Simulation summary

Task: estimate the DFT (r2SCAN) result for amorphous Fe73P14B13 (remark: a learned potential made the glass).
Answer: mass density 7.036 g cm⁻³, average coordination number Z 11.905, mean bond length 2.490 Å and formation energy per atom (E_form) -0.087 eV/atom

Q: What does r2SCAN+rVV10 give for amorphous Sb18Se82 (remark: a learned potential made the glass; this method failed its lab check; its conductivities tend to be low)?
A: The κAF at 100 K is 0.129 W/(m·K), the κAF at 150 K is 0.135 W/(m·K), the κAF at 200 K is 0.137 W/(m·K), the κAF at 250 K is 0.138 W/(m·K), the κAF at 400 K is 0.140 W/(m·K) and the κAF at 500 K is 0.140 W/(m·K).

Task: estimate the r2SCAN+rVV10 result for Te0.66As0.22Se0.12 glass (remark: a learned potential made the glass).
Answer: vibrational specific heat (harmonic, T = 100 K) 0.183 kJ/(kg K), vibrational specific heat (harmonic, T = 150 K) 0.204 kJ/(kg K), vibrational specific heat (harmonic, T = 200 K) 0.213 kJ/(kg K), vibrational specific heat (harmonic, T = 250 K) 0.217 kJ/(kg K), vibrational specific heat (harmonic, T = 300 K) 0.220 kJ/(kg K) and vibrational specific heat (harmonic, T = 400 K) 0.223 kJ/(kg K)

Q: What does DFT (r2SCAN) give for Ge0.29Sb0.27Te0.24Se0.2 glass (remark: a learned potential made the glass)?
A: The static k value is 31.384.